{"formula": "Mg2MnGaN4 (110)", "sg": "Pmn21", "case": "8.5 Å thin film", "xc": "MS1", "VBM depth below vacuum [eV]": 3.90}
{"formula": "FePd7", "sg": "Fm-3m", "case": "neutral interstitial N atom (N_i), 32-atom supercell", "xc": "r²SCAN", "density of states within about 0.4 eV of the Fermi energy [states/eV per atom]": 0.995, "electron spin polarization in an energy window around E_F [%]": -38.64, "total spin magnetic moment of the cell [μ_B]": 21.6, "maximum site-projected spin moment [μ_B]": 3.637}
{"formula": "YInI6", "sg": "C2", "case": "isolated sheet, number of layers: 3", "xc": "MS1", "electron affinity [eV]": 4.53}
{"formula": "MgZn2S3", "sg": "P63mc", "case": "Cl atom occupying a S lattice site (Cl_S) (next to 3 Mg and 1 Zn), doped with 16.7% chlorine", "xc": "GGA-PBEsol", "remark": "doubtful: the k-mesh, or the interpolation on it, may be too coarse", "total spin magnetic moment of the cell [μ_B]": 0.225, "maximum site-projected spin moment [μ_B]": 0.041}
{"formula": "MgV2O4", "sg": "I41/amd", "case": "Sb atom occupying a vanadium lattice site (Sb_V), 1 of 8 replaced", "xc": "WC", "density of states within about 0.4 eV of the Fermi energy [states/eV per atom]": 0.493, "electron spin polarization in an energy window around E_F [%]": -4.46, "total spin magnetic moment of the cell [μ_B]": 2.089, "maximum site-projected spin moment [μ_B]": 1.849}
{"formula": "CuAgSb2S4", "sg": "Pmn21", "xc": "HSE", "calculated band gap E_g [eV]": 1.72}
{"formula": "KUF6", "sg": "R-3", "case": "(11-20) surface, 11.5 Å film", "xc": "HISS", "magnetic moment per atom [Bohr magnetons per atom]": 0.12}
{"formula": "Mg4IrCu2", "sg": "R-3m", "xc": "MACE-MPA-0 (machine-learned potential)", "B_0 [GPa]": 61}